First-principles data

At the DD-RSH-CAM level, an iodine substitutional on selenium in Zn2Ba2O2SeTe (P3m1) (1 out of 4) (remark: doubtful) shows a calculated widest DOS gap near the Fermi level EF of 0.933 eV, a net μ_spin per cell of 0.500 Bohr magnetons and a maximum local spin moment of 0.030 Bohr magnetons.
At the r2SCAN level, the (010) facet of Sc-Zr-Zn compound ScZrZn3 (Cmcm) (12.7 Å thick film) shows a work function Φ of 3.09 eV.
According to r2SCAN, a phosphorus substitutional on arsenic in AlMn4C2As (P-6m2) (1 out of 4) has an average DOS within approximately ±0.4 eV of the Fermi level of 0.416 states/eV per atom, a spin polarisation near the Fermi level of -20.51 %, a net μ_spin per cell of 34.77 Bohr magnetons and a maximum local spin moment of 2.325 Bohr magnetons.
At the HISS level, a sheet of HfSn2S2Se4 shows a calculated widest DOS gap near the Fermi level EF of 1.496 eV and a calculated E_LUMO − E_HOMO of 1.496 eV.
At the r2SCAN level, a tin substitutional on hafnium in polar orthorhombic HfO2 (Pca2_1) (1 out of 8) shows an energy of substitution of 6.23 eV.
According to SCAN, BaSb2P (C2/m) (remark: doubtful: it includes the strain energy of another functional's geometry) has a formation energy from the elements of -0.58 eV per atom.
At the LDA level, RuMoTa4C2N4 (Cm) shows an average DOS within approximately ±0.4 eV of the Fermi level of 0.432 states/eV per atom.
According to HSE06, a phosphorus substitutional on oxygen (site 1 of 3) in MoLaO4F (C2/m) (1 out of 16) (remark: doubtful) has a calculated widest DOS gap near the Fermi level EF of 1.607 eV.
At the MVS level, Ca3Pt2Rh2Ge4 (calcium platinum rhodium germanide) (Immm) shows an average DOS within approximately ±0.4 eV of the Fermi level of 0.366 states/eV per atom.
According to HSE06, a (11-20)-oriented film of Sc-Pt-Cu-Zn compound Sc4Pt2CuZn (parent-cubic {110} orientation, with a thickness of about 9 Å) has a calculated band-gap energy of 0.00 eV.
At the HSE06 level, the In-Sn-Bi compound In10Sn4Bi (I4/m) (remark: doubtful: it includes the strain energy of another functional's geometry) shows a formation energy from the elements of 0.08 eV per atom.
According to EAM (force field), the Co-Ni-Cu compound CoNi2Cu5 (R3m) (remark: without LO-TO splitting) has a highest optical phonon frequency at Γ of 301 cm^-1.
At the PBEsol level, a tellurium substitutional on selenium in RbCo2Se2 (rubidium cobalt selenide) (I4/mmm) (1 out of 10) shows a unit-cell parameter a of 3.839 Å, a length of lattice vector c of 13.71 Å, an average of the 4 shortest interatomic distances from the doping site of 2.470 Å and a relative change in volume per atom of 1.972 %.
At the r2SCAN level, the (110) facet of Nb-Ru-Cu compound NbRuCu (I4mm) (11.4 Å thick film) shows an average DOS within approximately ±0.2 eV of the Fermi level of 0.593 states/eV per atom.
At the PET-OMAD-S (machine-learned potential) level, a neutral vacancy on the copper sublattice in Hf-Pt-Cu compound HfPt6Cu (P4/mmm) (supercell size: 32 atoms, reference: pure elements) shows a formation energy E_f of 1.06 eV.
At the r2SCAN level, BaAgBiSe3 (P21/m) shows a formation energy from the elements of -1.03 eV per atom.
At the PBEsol level, C substituting for N (site 4 of 4) in Mg2SnSiN4 (P21) (1 in 16) shows an energy of substitution of 3.81 eV.
According to mBEEF, a 2D sheet of Pb2SBr2 (Cmcm) (layer count 2) has an E_vac − E_CBM of 3.35 eV.
According to PBEsol, a zinc substitutional on copper in YCuF6 (yttrium copper fluoride) (R-3) (1 out of 4) (remark: doubtful: the moment doesn't fit the electron count, so bands are partly filled on this k-mesh) has a net μ_spin per cell of 6.563 Bohr magnetons and a maximum local spin moment of 1.111 Bohr magnetons.
According to PET-OMAD-S (machine-learned potential), the La-Y-Sc-In compound LaY2ScIn4 (R-3m) has a bulk modulus B of 59 GPa.
At the PBEsol level, a neutral vacancy on the scandium sublattice (site 2 of 4) in ordered Sc0.625In0.375N (P2/m) (32-atom simulation cell) shows a calculated widest DOS gap near the Fermi level EF of 1.724 eV and a calculated E_LUMO − E_HOMO of 0.000 eV.
At the PBEsol level, the Ti-W-Mn compound Ti2WMn3 (P4/mmm) (remark: doubtful: the average over energy may be far from the value at the Fermi level itself, and can even change the other way) shows an average DOS within approximately ±0.4 eV of the Fermi level of 0.673 states/eV per atom.
At the HSE06 level, a (001)-oriented film of MgHf4N5 (magnesium hafnium nitride) (parent-cubic {100} orientation, with a thickness of about 9 Å) (remark: doubtful: this k-mesh is coarse for a metal) shows a work function Φ of 1.53 eV.
At the r2SCAN+SOC level, a neutral vacancy on the zirconium sublattice (8-fold site) in Sc-Zr-Sn compound ScZr3Sn2 (P-4m2) (24-atom simulation cell) shows an average DOS within approximately ±0.4 eV of the Fermi level of 0.830 states/eV per atom.
According to HSE06, a neutral Pt-on-Al antisite in MgPt6Al (P4/mmm) (32-atom cell, from the pure elements) (remark: doubtful: it includes the strain energy of another functional's geometry) has a formation energy E_f of 3.81 eV.
At the PBEsol level, In substituting for Sn in SnWO5 (C2) (1 in 4) shows a net μ_spin per cell of 0.933 Bohr magnetons and a maximum local spin moment of 0.380 Bohr magnetons.
At the r2SCAN level, a (110) film of TiPt (about 8 Å thick, with Au for the outermost Pt) shows a work function Φ of 4.33 eV.
At the LDA level, a lutetium substitutional on uranium in U-Au-Al compound UAu2Al2 (Cmme) (1 out of 6) (remark: not the ground state) shows an average DOS within approximately ±0.4 eV of the Fermi level of 1.589 states/eV per atom, a spin polarisation near the Fermi level of 65.99 %, a net μ_spin per cell of 11.38 Bohr magnetons and a maximum local spin moment of 2.142 Bohr magnetons.
According to PBEsol, a (0001)-oriented film of Nb-Co compound NbCo3 (roughly 14 angstroms thick) has a unit-cell parameter a of 5.092 Å, a mean nearest-neighbour distance of 2.461 Å and a vertical distance between the top and bottom atoms of 12.28 Å.
At the MACE-MPA-0 (machine-learned potential) level, MoVS2TeSe (Pm) (remark: doubtful: it includes the strain energy of another functional's geometry) shows a formation energy from the elements of -0.64 eV per atom.
According to r2SCAN+D3(BJ), a nitrogen substitutional on selenium (next to 2 Ti and 1 Zr) in ordered Zr0.5Ti0.5Se2 (P2/m) (1 out of 16) has an energy of substitution of 0.76 eV.
At the PBEsol level, a (110)-oriented film of Mg-Y-Au-Ag compound MgYAuAg (t ≈ 7 Å, outermost Ag atoms replaced with In) shows a mean nearest-neighbour distance of 2.872 Å, a vertical distance between the top and bottom atoms of 5.838 Å and a nearest-neighbour separation between a substitutional atom and the host film of 2.950 Å.